Simulation summary

Calculations on a (010) slab of NiCu4Al2 [Cm, no. 8] (7.1 Å film) with EAM (force field) yield a surface energy of 1.5 J/m2. With HSE, we obtain for F_O (next to 1 Co and 1 Mn) in Sr2LaCoMnO7 [I4mm, no. 107] (1 in 28) (remark: doubtful: the run may have ended in a false, metastable or unconverged electronic or spin state) a density of states within about 0.4 eV of the Fermi level of 0.030 states/eV per atom, a spin polarisation near the Fermi level of 99.99 %, a net spin moment of the cell of 13 μB and a largest spin moment on one atom of 2.995 μB. With PET-OMat-S (machine-learned potential), we obtain for Zr2Nb2BiSb [Cmcm, no. 63] a transverse speed of sound in a polycrystal of 1.671 km/s and an elastic Debye temperature of 200.8 K. Calculations on Cl_Te in Sc6IrTe2 [P31m, no. 157] (1 in 12) with GGA-PBEsol yield a substitution energy of 0.8 eV.